| formula | symmetry | case | method | remark | result | observed |
|---|---|---|---|---|---|---|
| Fe4Co3Mn | Cmmm | - | MACE-MPA-0 (machine-learned potential) | without LO-TO splitting | maximum zone-center phonon frequency (no LO-TO splitting) 262 cm-1 | - |
| cubic Al4Sb3N | P-43m | lattice parameters set to Ga4Sb3N values | DFT (r2SCAN) | - | frequency of the lowest Γ-point optical mode (negative values denote imaginary frequencies) 79.72 cm-1 | - |
| orthorhombic ordered In0.75Al0.125Ga0.125S | Amm2 | (010) biaxial strain, ε = -1.2% | DFT (r2SCAN) | - | volume 25.6 Å³/atom | - |
| orthorhombic TaWAs2 | Pmm2 | (100)-plane biaxial strain: -3.6%, cell clamped out of plane | r²SCAN+SOC | - | density of electronic states g(E) within roughly 0.2 eV on either side of the Fermi level 0.349 states/eV per atom; mean magnitude of the group velocity on the Fermi surface 4.531 10⁵ m/s | - |
| orthorhombic CsKPdBr4 | Pmmm | - | HSE06@PBE | - | calculated minimum direct band gap 2.685 eV | - |
| orthorhombic TiCrN2 | Imma | - | PET-OMat-S (machine-learned potential) | - | polycrystalline shear modulus in the Voigt-Reuss-Hill approximation 121.0 GPa; Hill-averaged Young's modulus 305.6 GPa; largest normal-mode wavenumber at the simulation cell's Brillouin-zone center 599.1 cm-1; energy relative to the P4/mmm ordering -1.622 meV atom⁻¹; Poisson's ratio (Hill) 0.263; v_L (polycrystal) 8.071 km s⁻¹ | - |
| SnSSe | - | sheet, -0.75% uniaxial strain in its plane, at right angles to a shortest lattice vector | DFT (PBE) | - | E_strained − E_unstrained 0.525 meV atom⁻¹; 2D uniaxial stress σ (positive in tension) -0.461 N/m | - |
| RuCo | P3m1 | +1% biaxial strain in the (0001) plane | DFT (PBEsol) | - | density of electronic states g(E) within roughly 0.2 eV on either side of the Fermi level 1.090 states/eV per atom; spin polarization near the Fermi level -2.15 %; max. atomic spin moment m_s 1.440 μB; E_strained − E_unstrained 4.230 meV atom⁻¹; average in-plane normal stress (+ tensile, − compressive) 5.556 GPa | - |
| SnMgSiGeN4 | Cm | -1% biaxial strain in the (001) plane | HSE06@PBE | - | calculated E_gap 1.66 eV | - |
| monoclinic ordered ZnS0.75Se0.25 | Pm | - | B3LYP | - | calculated minimum direct band gap 3.251 eV | - |
| trigonal GeSc4Te7 | P-3m1 | - | DFT (LDA) | - | m_e* 0.60 m_0 | - |
| orthorhombic ordered AlAs0.75Sb0.25 | Pmm2 | (100) biaxial strain, ε = -2.4% | GFN1-xTB (tight binding) | without LO-TO splitting | maximum zone-center phonon frequency (no LO-TO splitting) 380 cm-1 | - |
| Si5Ge7 | Cm | at 2 GPa | DFT (PBEsol) | - | longest Si–neighbour distance in the first coordination sphere 2.398 Å; (V − V_0)/V_0 -2.338 % | - |
| trigonal ZrSiC2 | P3m1 | - | DFT (PBE) | doubtful: the cell is unstable against strain in DFT | second-order elastic constant C44 2.11 GPa; Poisson's ratio (Hill) 0.407 | - |
| rhombohedral Zr3PtS8 | R-3m | (11-20) biaxial strain, ε = -1% | DFT (PBE) | - | calculated minimum direct band gap 0.642 eV | - |
| hcp Ag | - | - | DFT (PBE) | - | frequency of the lowest Γ-point optical mode (negative values denote imaginary frequencies) 62.83 cm-1 | - |
| trigonal PtPdNi2Si2 | P3m1 | - | DFT (LDA) | - | volume 12.8 Å³/atom | - |
| orthorhombic ordered In0.5Ga0.5Se0.5Te0.5 | Ima2 | (001) biaxial strain, ε = +1.5% | DFT (r2SCAN) | - | volume 29.1 Å³/atom | - |
| ZrVAl6 | P4/mmm | +2.25% shear strain between [110] and [001] | DFT (PBEsol) | - | magnetization M 0.20 Bohr magnetons per atom | - |
| CdCl2-type MgCl2 | - | (0001) biaxial strain, ε = +1% | GW (G0W0 from PBE) | - | calculated E_gap 7.99 eV | unstrained MgCl2 (R-3m): band gap = 9.2 eV |
| InSb-I | - | - | DFT (PBE) | - | K_0 37 GPa | bulk modulus = 47 GPa (zincblende) |
| hexagonal Al2PCl | P-6m2 | - | HSE03 | - | calculated E_gap 1.21 eV | - |
| rhombohedral TaV2MoO6 | R3 | - | MS2 | doubtful | magnetization M 0.30 Bohr magnetons per atom | - |
| tetragonal LaBi2O4Cl | P4/mmm | +2.25% [110]/[001] shear strain | DFT (PBEsol) | - | m_e* 0.27 m_0 | - |
| orthorhombic WTi3Si4 | Pmm2 | - | PET-MAD-S 1.6 (machine-learned potential) | - | polycrystalline shear modulus in the Voigt-Reuss-Hill approximation 60.72 GPa; Hill-averaged Young's modulus 160.2 GPa | - |
| trigonal TaNb4CN4 | P3m1 | - | MACE-MPA-0 (machine-learned potential) | - | formation energy from the elements -0.88 eV/atom | - |
| InGaO3 II | - | - | DFT (PBEsol) | - | frequency of the lowest Γ-point optical mode (negative values denote imaginary frequencies) 82.20 cm-1; direction-averaged optical dielectric constant 4.545 | - |
| hexagonal ZrRuC | P-62m | - | DFT (r2SCAN) | doubtful: it includes the strain energy of another functional's geometry | formation energy from the elements -0.38 eV/atom | - |
| SnPbGeSi | Pmm2 | - | DFT (PBEsol) | - | longest Pb–neighbour distance in the first coordination sphere 2.710 Å | - |
| cubic Zr4Co7Ge6 | Im-3m | (001) biaxial strain, ε = -0.8% | PET-OMat-S (machine-learned potential) | - | E_strained − E_unstrained 1.831 meV atom⁻¹; average in-plane normal stress (+ tensile, − compressive) -2.538 GPa | - |
| monoclinic Zn2Mn3O8 | C2/m | - | PBE+U | - | magnetization M 0.69 Bohr magnetons per atom | - |
| wurtzite Si0.5Ge0.5 | P63mc | - | mBJ | - | calculated minimum direct band gap 1.013 eV | - |